| Compound | Space group | Functional | Result |
|---|---|---|---|
| Sc2HfB6 | P6/mmm | r2SCAN | electric field gradient (EFG) V_zz at scandium nuclei 1.31 ×10²¹ V/m²; asymmetry parameter η of the Sc EFG tensor 0.00; absolute value of eQV_zz/h at the scandium nucleus 6.97 MHz; max. NQR freq. (Sc) 1.49 MHz; electric field gradient (EFG) V_zz at hafnium nuclei 8.96 ×10²¹ V/m²; asymmetry parameter η of the Hf EFG tensor 0.00 |
| V₂MoRu | P4/mmm, no. 123 | r2SCAN | spectral width of the hyperbolic regime 0.00 eV; average interband dielectric loss factor ε″ over the 800–2500 nm band 68 |
| CaCuAlGe2 | I-4m2 | r2SCAN | bare intraband plasma frequency ħω_p 3.95 eV; minimum unscreened plasma energy over polarizations 3.87 eV; ħω of the lowest plasmon 14.88 eV; solar absorptivity of the opaque material 50 %; visible light transmission (VLT) through a 10 nm film 23 %; spectral width of the hyperbolic regime 0.00 eV |
| TmPdAs | Pnma | r2SCAN | volume 18.5 A^3/atom |